r2SCAN + T-matrix and Boltzmann transport gives a lead substitutional on zinc in ZnInGaO4 in R3m (ordered approximant, net defect charge +2 e, 1×10²⁶ defects/m³, e-ph scattering omitted) (remark: this method missed its lab check on dopants that give free carriers; the defect's scattering is probably a little low; the real, disordered material conducts heat much less well) a mode-averaged phonon-defect scattering rate at ν = 0.5 THz of 0.054 ns⁻¹, a mode-averaged phonon-defect scattering rate at ν = 1 THz of 1.3 ns⁻¹, a mode-averaged phonon-defect scattering rate at ν = 1.5 THz of 19 ns⁻¹, a mode-averaged phonon-defect scattering rate at ν = 2 THz of 150 ns⁻¹, a mode-averaged phonon-defect scattering rate at ν = 3 THz of 69 ns⁻¹ and a mode-averaged phonon-defect scattering rate at ν = 4 THz of 70 ns⁻¹. HSE06 (partly with r2SCAN force constants) + T-matrix and Boltzmann transport gives Pd on Zn's site in wurtzite ZnO in P63mc (charge +1, 3 unpaired electrons, no free-carrier scattering, 1e20 defects/cm³) (remark: the same calculation in r2SCAN missed its lab check on dopants that give free carriers; the defect's scattering is probably a little low; leaves out scattering by the defect's spin or reorientation; the longest shear waves are probably too slow) a mode-averaged phonon-defect scattering rate at ν = 0.5 THz of 0.018 ns⁻¹ and a mode-averaged phonon-defect scattering rate at ν = 1 THz of 0.30 ns⁻¹. HSE06 (partly with r2SCAN force constants) + T-matrix and Boltzmann transport predicts that an aluminum substitutional on zirconium in monoclinic ZrO2 (defect charge -1, concentration 1e20 cm⁻³, carrier-phonon scattering not included) (remark: the same calculation in r2SCAN missed its lab check on dopants that give free carriers; the defect's scattering is probably a little low; the host's anharmonic force constants fit less well than usual) has a mode-averaged phonon-defect scattering rate at ν = 3 THz of 57 ns⁻¹. PBEsol (partly with r2SCAN force constants) + T-matrix and Boltzmann transport gives interstitial B in wurtzite BeO in P63mc (charge +3, no free-carrier scattering, 1e20 defects/cm³) (remark: the same calculation in r2SCAN missed its lab check on dopants that give free carriers; the defect's scattering is probably a little low) a mode-averaged phonon-defect scattering rate at ν = 3 THz of 0.90 ns⁻¹, a mode-averaged phonon-defect scattering rate at ν = 4 THz of 4.5 ns⁻¹, a mode-averaged phonon-defect scattering rate at ν = 6 THz of 100 ns⁻¹, a mode-averaged phonon-defect scattering rate at ν = 8 THz of 92 ns⁻¹, a mode-averaged phonon-defect scattering rate at ν = 12 THz of 180 ns⁻¹ and a mode-averaged phonon-defect scattering rate at ν = 16 THz of 240 ns⁻¹.